Compound & Space group & System & Theory & Remark & Result \\
\hline
beta-Ga2O3 & C2/m & Ti on Ga's site next to interstitial H, charge +1, spin 1/2, on the Ga site with 6 O at a mean 2.00 Å, about C1 symmetry, nucleus: Ga with 4 O at 1.83 to 1.88 Å, 3.46 Å from the atom with the most spin & HSE06 & rough, as it's sensitive to the k-mesh; the isotropic part lacks core polarization & ⁶⁹Ga isotropic hyperfine coupling 16.5 MHz; Ga-69 dipolar hyperfine constant A_dip (A∥ = A_iso + 2A_dip) 0.74 MHz \\
gaseous Zn(OH)(Me-amd) & - & name: (N,N'-dimethylacetamidinato)(hydroxo)zinc & binary-encounter-Bethe (BEB) theory on G0W0 levels//ωB97X-D3(BJ) & not checked against measurements & total ionisation cross section σ_ion for 10 eV electrons 0.321 Å²; total ionisation cross section σ_ion for 12 eV electrons 1.06 Å²; total ionisation cross section σ_ion for 15 eV electrons 2.74 Å²; total ionisation cross section σ_ion for 20 eV electrons 6.59 Å²; total ionisation cross section σ_ion for 30 eV electrons 12.4 Å²; total ionisation cross section σ_ion for 50 eV electrons 17.8 Å² \\
α-Al2O3 & R-3c & Ni on Al's site, charge -1, spin 1, about C3 symmetry, nucleus: Al with 6 O at 1.86 to 1.98 Å, 3.49 Å from the atom with the most spin, mean of 3 alike & HSE06 & - & ²⁷Al CQ -4.08 MHz; EFG asymmetry parameter η 0.44; N↑ − N↓ in the atom's Voronoi cell 0.001 electrons \\
SiC & No. 186 & wurtzite structure, in shear on (10-10) along [-12-10], other stresses relaxed & r2SCAN & - & Cauchy shear stress at 21% shear strain 36.4 GPa; Cauchy shear stress at 24.5% shear strain 38.9 GPa; Cauchy shear stress at 28% shear strain 40.0 GPa; Cauchy shear stress at 31.5% shear strain 39.5 GPa; Cauchy shear stress at 35% shear strain 37.2 GPa \\
Pbcn-phase Hf0.75Zr0.25O2 with Ba substituting 3.12% of the cations, compensated by O vacancies at 1.56% of O sites & - & stress-free, one quasi-random Hf23Zr8BaO63 cell & r2SCAN+rVV10 & not checked against measurements & ΔE relative to the polar Pca2_1 phase 78.8 meV per formula unit \\
Si–O bond cleavage in Si(OSiH3)2(OH)-OSiH3 (a cluster model of SiO2) by H3PO4 together with H3O⁺ in aqueous solution & - & 3 further explicit waters, etchant at 1 mol/L, its parts already together, associative path & ωB97M-V/SMD//B3LYP-D4 & this method missed its lab check & electronic energy of the first transition state (Si-O bond formation) relative to the separated reactants -27.3 kJ mol⁻¹; electronic energy ΔE of the first intermediate (an adduct) with the separated reactants as zero -31.5 kJ mol⁻¹; electronic energy of the hydrogen-transfer transition state (TS2) referenced to the infinitely separated reactants -8.5 kJ mol⁻¹; electronic energy of the second intermediate (adduct) relative to the isolated reactants -17.4 kJ mol⁻¹; electronic energy of INT3 (adduct) relative to the separated reactants -15.6 kJ mol⁻¹ \\
α-cristobalite SiO2(101) slab bearing 4.9 single silanols (≡Si-OH) per square nanometer of surface & - & band of the O-H stretch of OH bonded to Si (one mode per cell) at the reacting site after the step Hf-O-H* + ZnEt2 → Hf-O-ZnEt* + C2H6 (earlier: HfCl4 binds at O-H and loses Cl as HCl, then H2O replaces the grafted group's Cl with OH, releasing HCl (three times)), 1.6 nm² cell & r2SCAN+rVV10 & such values missed their lab check in r2SCAN+rVV10; the product may have lower forms & harmonic vibrational frequency 3812 cm⁻¹; ν_anh (Morse estimate) 3626 cm⁻¹; ν̃_harm with H replaced by ²H 2776 cm⁻¹ \\
the product complex of the gas-phase ligand exchange Mo(CH3)2Cl2 + Al(CH3)3 → Mo(CH3)3Cl + Al(CH3)2Cl & - & triplet & r2SCAN-D4//ωB97X-D3(BJ) & not checked against measurements & H − H(separated reactants) at 298 K -98.8 kJ mol⁻¹ \\
wurtzite AlN & No. 186 & Vac_N–Zn_Al pair, net spin 1 μB at charge -1 and 0 μB at charge -2 & DD-r2SCAN & a lower electronic state was found; such values missed their lab check & PL FWHM (0 K, hole capture, initial charge -2) 0.53 eV \\
As on Ga's site with added H near the interface of Al2O3 on cation-terminated In0.5Ga0.5As(001) & - & 0.6 Å into the In0.5Ga0.5As from interface 1, the upper cation-terminated (001) face of In0.5Ga0.5As against Al2O3 & r2SCAN & one site in one model; one charge is only metastable; the passivant doesn't stay bonded at the defect; the same calculation in HSE06 missed its lab check & E(0/-1) − EV, with EV of In0.5Ga0.5As 0.73 eV \\
α-quartz GeO2 & - & N_O–Hf_Ge pair, charge +1, spin 1, about C1 symmetry & r2SCAN on HSE06 geometries & - & sum of Ge atomic spin populations 0.00 electrons; sum of Hf atomic spin populations -0.02 electrons; sum of N atomic spin populations 1.85 electrons; sum of O atomic spin populations 0.17 electrons \\
amorphous multicomponent oxide with In, Ga and Zn cations in a mole ratio of 1:2:1 & - & In atom (bonded to 4 O; to 5 O without the defect; 2.09 Å from the defect) at an O vacancy (charge +2; the missing O was bonded to 1 In, 1 Ga and 1 Zn; nearest metals In at 2.1 Å, Zn at 2.3 Å, Ga at 2.6 Å, Ga at 3.7 Å and Ga at 3.9 Å) & r2SCAN & such values missed their lab check, which had only other elements; a learned potential made the glass; the sign means little, as η is near 1 & ¹¹⁵In nuclear quadrupole coupling constant (C_Q) -337 MHz; EFG asymmetry parameter η 0.94 \\
c-In2O3 & - & Mo_In–Mg_In pair, in its lowest form at each charge & HSE06 & the supercell may bias an open shell's anisotropy; not checked against measurements & algebraically smallest eigenvalue of Pij, the elastic dipole tensor, in the +1 charge state with EF at the valence-band edge (positive if the crystal expands) -9.8 eV; P2 (principal elastic dipole components ordered P1 ≤ P2 ≤ P3, positive = expansive), q = +1, EF = E_VBM -8.7 eV; largest elastic dipole eigenvalue at charge +1, Fermi energy at the valence-band maximum (positive if the lattice expands) -6.8 eV \\
O interstitial at the asymmetric Σ75 (3 -4 0)/(2 -11 10) grain boundary in fcc Ir (misorientation 52.2°) & - & site ranked 120 of 132 from the most stable by a learned potential, 0.9 solute atoms per nm² & LAK + Landauer transport & the same calculation in r2SCAN missed its lab check on pure metals' clean boundaries & added area-specific resistance vs. the undoped boundary 0.061 fΩ m²; resistance–area product (RA) 0.677 fΩ m²; average electron reflection coefficient, incident from the (3 -4 0) grain 57.7 %; average electron reflection coefficient, incident from the (2 -11 10) grain 57.0 %; area-normalised Landauer conductance, G/A 0.8476 ×10¹⁵ S/m² \\
MoO2Br2* dissociation to MoOBr2* + O* on Si/Mo(321) with 5.4 Si atoms/nm² & - & 1.11 nm² cell & harmonic transition-state theory on r2SCAN+rVV10//rev-vdW-DF2 & the same calculation in rev-vdW-DF2 missed its lab check on clean surfaces' barriers; may be too fast, as any rise to the separated fragments isn't counted & log10 of the reaction probability per gas-surface collision at 300 °C 0.0 \\
SiH3SiH(ads) → SiH3(ads) + SiH(ads) on Mo/Si-terminated t-MoSi2(110) & - & - & optB88-vdW//rev-vdW-DF2 & the same calculation in rev-vdW-DF2 missed its lab check & activation energy from the adsorbed reactant 0.56 eV \\
O_i near the a-Al2O3/a-InGaZn4O7 interface & - & 0.1 Å into the amorphous Al2O3 from interface 1, bonded to 2 O at charge +2, bonded to 2 Al + 3 Zn at charge -2 & HSE06 & one site in one model; the defect moves or rebonds away from this site; this method missed its lab check & isotropic hyperfine coupling constant A_iso of the 17O nucleus with the most spin density, charge state -1 -32.4 MHz \\
gas-phase conversion of RhF6 to Rh(CH3CH2O)F5 via protonolysis by CH3CH2OH with release of HF & - & - & ωB97X-D3(BJ) & spin-contaminated; a ground state's spin is unsure; a species has a lower, rearranged form & entropy change of the reaction at 298 K and 1 bar 1.5 J/(mol K); ΔZPE of reaction -15.5 kJ mol⁻¹ \\
the reaction MoO2Br2* → MoO2Br* + Br* on Si-terminated Mo3Si(110) precovered with 11.8 O per nm² & - & 1.35 nm² cell & harmonic transition-state theory on rev-vdW-DF2 & this method missed its lab check on clean surfaces' barriers; the surface itself rearranges; the layer rearranges into a higher form than its reference, and a lower one may exist; the layer has a lower arrangement that the search missed; the saddle has no imaginary mode on a rigid slab & log10(kf/s⁻¹) at 200 °C 8.8; log10(kf/s⁻¹) at 300 °C 9.5; log10(kf/s⁻¹) at 400 °C 9.9 \\
wet chemical oxidation of the Ge-Si bond in SiGe (cluster model Ge(SiH3)F2-SiH3) by HO2⁻ in water & - & 3 further explicit waters, etchant at 1 mol/L, multistep oxidation & ωB97M-V/C-PCM//B3LYP-D4 & this method missed its lab check; no saddle was found, so a constrained structure stands in for it & first transition-state free energy referenced to the reactants at infinite separation (germanium–oxygen bond formation, 25 °C) 7.2 kJ mol⁻¹; relative Gibbs energy of TS3 (Ge-Si scission, 25 °C, separated reactants = 0) -13.1 kJ mol⁻¹ \\
amorphous In-Zn oxide (In:Zn = 1:2) & - & O atom (neighbours Zn at 1.92 Å (which has 4 O), Zn at 1.94 Å (4 O), In at 2.15 Å (6 O)), defect-free, quenched sample 7, 1 eV broadening, energy scale calibrated to ZnO's measured peak & LAK with a full core hole on r2SCAN geometries & such values missed their lab check; a learned potential made the glass & O K-edge onset energy (σ = 0.25 Mb) 531.21 eV; E_centroid (O K-edge XAS, 528–548 eV) 538.38 eV; O K-edge XAS peak position (1st of 3 peaks) 532.8 eV; energy position of oxygen K-edge XANES peak 2 of 3 536.9 eV; energy position of peak 3 of 3 in the O K-edge absorption spectrum 544.5 eV \\
substitutional Pt on the Si sublattice with added H, close to the interface of SiO2 on Si(001) (model 3) & - & 3.4 Å into the Si from interface 1 & HISS & one site in one model; shallow levels aren't counted; the passivant doesn't stay bonded at the defect & charge state of lowest formation energy with EF at the silicon valence band edge 1 e; defect charge state with the Fermi level at the Si conduction band edge -1 e \\
wurtzite ZnO & No. 186 & H_i–F_O pair, net spin 1 μB at charge +1 and 0 μB at charge 0 & r2SCAN & one charge is never the lowest (negative U); the pair isn't bound at some charges; such values missed their lab check & structural relaxation energy of the q = 0 state from the atomic positions of the q = +1 state 0.77 eV \\
reaction RhCp(CO)2* → Rh(CO)2* + (Cp)* on Rh(211) precovered with 7.9 NH per nm² & - & 1.78 nm² cell & harmonic transition-state theory on rev-vdW-DF2 & this method missed its lab check on clean surfaces' barriers; may be too fast, as any rise to the separated fragments isn't counted & log10 of the reactive sticking probability at 300 °C, assuming no blocking by the layer 0.0 \\
zinc-blende InP & F-43m & Se on P's site next to interstitial H, charge 0 & r2SCAN & such values missed their lab check, which had only other elements; one k-point can split like atoms by about 0.3 eV & initial-state In 3d core-level binding energy shift relative to the pristine crystal for an atom 0.6 Å from the defect center -0.36 eV; average change in phosphorus 2p binding energy from its perfect-crystal value for 3 atoms 2.6 Å from the defect center (initial-state approximation) -0.15 eV; average change in indium 3d binding energy from its perfect-crystal value for 3 atoms 4.1 Å from the defect center (initial-state approximation) -0.13 eV; average change in indium 3d binding energy from its perfect-crystal value for 3 atoms 4.3 Å from the defect center (initial-state approximation) 0.33 eV; average change in phosphorus 2p binding energy from its perfect-crystal value for 3 atoms 4.9 Å from the defect center (initial-state approximation) -0.12 eV; initial-state P 2p core-level binding energy shift relative to the pristine crystal for an atom 5.0 Å from the defect center 0.08 eV \\
hydroxylated MgO(111) surface (13.1 bridging OH per nm²) after substitution of 13.1 OH per nm² with F & - & 0.92 nm² cell & r2SCAN+rVV10 & - & vacuum-level shift ΔE_vac from the unmodified surface, with the slab-interior potential as reference 4.26 eV \\
clean a-InGaZnO4 slab & - & C atom (bonded to H and 2 C; one of 5 alike) of intact adsorbed aniline, coverage 0.86 per nm² & PBEsol ΔSCF on r2SCAN+rVV10 geometries & not checked against measurements; one small patch, and a learned potential made the glass & ΔEB C 1s vs. gas-phase aniline C bonded to H and 2 C, mean over 5 such atoms 0.80 eV \\
bare W(110) & - & O atom (bonded to 2 H, and to W of the surface) of intact adsorbed H2O, coverage 0.88 per nm² & RPBE ΔSCF on r2SCAN+rVV10 geometries & not checked against measurements & XPS chemical shift of O 1s vs. O bonded to 2 H in H2O(g) (adsorbate-free surface work function added) -1.56 eV \\
bilayer of GaSe-type In2SSe (S-In-In-Se from the bottom) on GaSe-type In2SSe (Se-In-In-S from the bottom) in AbbA AbbA stacking & - & sites lettered from the bottom, anions in capitals & optB86b-vdW & not checked against measurements; sensitive to the choice of valence shells & E_rel (reference: AbbA BccB stacking) 100.06 meV per unit cell; vertical distance between the nearest atomic planes of adjacent layers 3.686 Å \\
reaction Ru(C6H6)(chd)* → Ru(C6H6)* + chd* on Al-terminated RuAl(100) precovered with 1.9 CH3CH(CH2)CH3 per nm² & - & 1.61 nm² cell, chd: 1,3-cyclohexadiene & RPBE//rev-vdW-DF2 & no saddle, and the path may rise further; the reactant is unbound in this method, so this means little & proposed-path barrier height above the adsorbed initial state 3.60 eV \\
amorphous In-Ga-Zn oxide (In:Ga:Zn = 2:1:3) & - & Zn atom (bonded to 4 O; 3.24 Å from the defect) at interstitial H (charge -1; as a hydroxyl; nearest metals Ga at 2.3 Å, Zn at 2.6 Å, Ga at 2.6 Å, In at 2.8 Å and In at 2.8 Å) & r2SCAN & such values missed their lab check; a learned potential made the glass; metals trap two of the electrons, and in HSE06 such forms are almost never as stable as charge +1; includes a lasting rearrangement of the glass; the sign means little, as η is near 1 & C_Q (e²qQ/h) of ⁶⁷Zn 18.7 MHz; EFG asymmetry parameter η 0.92 \\
short-circuited TiN(111)/Hf0.5Zr0.5O2(001)/TiN(111) capacitor with a polar Pca2_1 film and Ti-terminated electrodes & - & 8 cation planes thick, ordered alloy, rock-salt TiN strained to fit the film, single domain, polarization counted from cubic fluorite, with Si in place of all the outermost cations at its top interface, polarized toward the top interface & LDA on r2SCAN+rVV10 geometries & not checked against measurements; an interface reacted & electric field across the film thickness (negative when opposing the polarisation) -2.2 MV/cm \\